Simulation summary

Crystal, Method, Result
Cd in Ga30In6N36, "HSE06 multiphonon capture (equal parabolas, linear coupling) plus radiative capture", log10 of the hole capture coefficient -5.01 cm³/s
GaN containing strontium as an impurity, "HSE06 multiphonon capture (equal parabolas, linear coupling) plus radiative capture", log10 of the hole capture coefficient -7.63 cm³/s
As in Al10Ga26N36, "HSE06 multiphonon capture (equal parabolas, linear coupling) plus radiative capture", log10 of the hole capture coefficient -7.41 cm³/s
Ga32In4N36 containing cadmium as an impurity, VASP (PBE+U), log10 of the hole capture coefficient -5.65 cm³/s; luminescence energy 1.95 eV